{"formula": "O2 on free-standing monolayer MoS2 with 1/16 of the top-layer S atoms removed", "case": "intact molecule, surface coverage 0.72 nm^-2", "xc": "r2SCAN+rVV10", "deformation energy of the surface [eV]": 0.46, "adsorbate deformation energy [eV]": 1.12, "ΔE_int of the deformed adsorbate and slab [eV]": -3.79, "dispersion component of the adsorption energy from the nonlocal correlation functional [eV]": -0.24, "ZPE change on adsorption [eV]": 0.08, "highest harmonic wavenumber of the adsorbate [cm^-1]": 893}
{"formula": "reaction AlCl(NH2)2(g) → Al(NH2)2(g) + Cl(g)", "xc": "PBE0-D3(BJ)//ωB97X-D3(BJ)", "remark": "not checked against measurements", "bond dissociation energy at 0 K [eV]": 5.11}